We ran SevenNet-0 (machine-learned potential) on Ir2PtNiSi4 in Pm and found that its modulus of rigidity (Hill average) is 39.21 GPa, its Hill-averaged Young's modulus is 108.4 GPa, its Poisson's ratio ν_H in the Hill approximation is 0.382, its aggregate compressional wave velocity V_P is 4.345 km s⁻¹, its shear sound speed (polycrystalline) is 1.896 km s⁻¹ and its elastic Debye temperature θ_D is 262.8 K.